Calculated properties

With r²SCAN, we obtain for VNi4As2 in P42/mnm an excess volume of the spin-polarised over the non-spin-polarised state of 2.89 % and a magnetic deformation parameter (Σ_M) of 1.05 %.
Calculations on NpNiB4 in #55 with r²SCAN yield an excess volume of the spin-polarised over the non-spin-polarised state of 4.33 % and a magnetic deformation parameter (Σ_M) of 0.83 %.
Calculations on Lu2Fe17 in #166 with r²SCAN yield an excess volume of the spin-polarised over the non-spin-polarised state of 16.38 % and a magnetic deformation parameter (Σ_M) of 3.07 %.